At the r²SCAN level, L12 TiCo3 (ε_[111] = +0.75%, uniaxial) (remark: doubtful) shows a magnetic moment of 0.70 μB per atom.

At the PBEsol level, Rb2LiCrI6 (space group P-3m1) (under biaxial strain of -2.25% in the (0001) plane, other dimensions fixed) shows a magnetic moment of 0.30 μB per atom.

At the HSE06 level, PuO (space group R-3m) (ε_[1-100] = +1.6%, uniaxial) (remark: doubtful: the cells may be in different spin or electronic states, so their differences needn't come from the stated change) shows a magnetic moment of 0.01 μB per atom.

At the r²SCAN level, Fe2CoPt2Ni3 (space group Pmmm) (8 GPa) shows a magnetic moment of 1.40 μB per atom.

According to PBEsol, CuCr5Se8 (space group F-43m) has a magnetic moment of 1.07 μB per atom.

According to AM05+U, Sr3NiO4 (space group Pm-3m) (remark: not the ground state) has a magnetic moment of 0.25 μB per atom.

At the PBEsol level, Fe2Co3Ga (space group P-3m1) shows a magnetic moment of 1.60 μB per atom.

At the PBEsol level, CaCoZn3 (space group Pm-3m) (lattice fixed to that of BaCoZn3) shows a magnetic moment of 0.00 μB per atom.

At the PBEsol+SOC level, VRe2 (space group Fd-3m) (remark: doubtful) shows a magnetic moment of 0.25 μB per atom.

At the LDA level, CeCoSi (space group P4/nmm) shows a magnetic moment of 0.31 μB per atom.

At the v2-sregTM level, Ti5TaFe6 (space group Immm) shows a magnetic moment of 0.02 μB per atom.

At the LDA level, CsTmS2 (space group P6_3/mmc) shows a magnetic moment of 0.49 μB per atom.

At the r²SCAN level, CsCl-type MnRh shows a magnetic moment of 2.07 μB per atom.

At the PBEsol+SOC level, YTiF6 (space group Fm-3m) shows a magnetic moment of 0.12 μB per atom.

At the BEEF-vdW level, IrNi3Cu4 (space group Cmm2) shows a magnetic moment of 0.18 μB per atom.

At the PBEsol level, MnTl12 (space group Im-3) shows a magnetic moment of 0.30 μB per atom.